First-principles data

At the r2SCAN meta-GGA level, the W_Mo-H_i pair in Mo (molybdenum) [Im-3m, cubic] (108-site supercell, pair distance 4.80 Å, no shared host neighbors, H coordinated to 4 Mo) shows a closest H-Mo contact of 1.83 Å.